DFT results

compound; space group; functional; remark; result; lab value
Be2Li2SiTe5; #44; r2SCAN, averaged at 300 K; -; avg. mh* 0.57 m₀; -
CoF6Tl3; #166; r2SCAN+U; -; E_form -2.05 eV per atom; -
BCaGe; #187; r2SCAN, for the best-conducting or the mean polarisation; above a zero of ε1 at 1.45 eV that is too damped to count; lowest plasmon energy (best-conducting or mean polarization) 15.34 eV; -
NaBrO2 (sodium bromite); #15; r²SCAN; -; "ε∞ 3.12; lowest zone-centre optical mode frequency 67 cm-1; highest Γ-point phonon frequency including LO–TO splitting 739 cm-1"; -
TaAs; I41md; r²SCAN; -; magnetic moment per atom 0.00 μB per atom; -
Ag2BeCl6; C222; r2SCAN+rVV10; -; "plasma energy (minimum over polarisation directions) 0.59 eV; solar absorptivity of a planar surface 63 %; −Re(ε)/Im(ε) at a wavelength of 633 nm 0.00; reflectance R at λ = 633 nm 41 %; 633 nm reflectivity contrast between light polarizations 75 points"; -
B2MnSc; #62; r²SCAN; -; "volumetric mass density 4.71 g/cc; cohesive energy of the solid 5.52 eV per atom; DOS(EF) 0.305 per eV per atom"; -
BCuO2; #122; r2SCAN, averaged at 300 K; -; avg. mh* 9.30 m₀; -
As3K2Mo3; #187; a learned potential, at 300 K with vibrations, on a structure that the potential relaxed and DFT didn't; -; V(300 K) from an ML potential including phonons 24.68 Å³/atom; -
PbSnF4; R-3m; r2SCAN+rVV10; -; average volume per atom 16.6 Å³/atom; -
NbS3 (niobium trisulfide); #11; r2SCAN+rVV10; -; "volumetric mass density 4.22 g/cc; E_hull (compound itself excluded from the hull) 53 meV atom⁻¹; cohesive energy of the solid 4.90 eV per atom; DOS(EF) 0.31 per eV per atom"; NbS3 (distorted ZrSe3 type, P-1): density = 4.143 g/cm³
Cd2PtSr; #63; r2SCAN, from the optical spectrum; -; free-carrier plasma energy 4.39 eV; -
WTeO6; P312; r2SCAN, of the electrons alone, at long wavelengths; -; "refractive index n 2.359; optical anisotropy Δn 0.191"; -
BeGeO3; #9; r²SCAN; -; "ε∞ 2.89; lowest zone-centre optical mode frequency 160 cm-1; highest Γ-point phonon frequency including LO–TO splitting 1153 cm-1; mean polar phonon frequency 362 cm-1"; -
BaBr3Li; #40; HSE06; -; computed minimum direct band gap 5.49 eV; -
CMn3OsTa2; #123; r²SCAN; -; average volume per atom 13.2 Å³/atom; -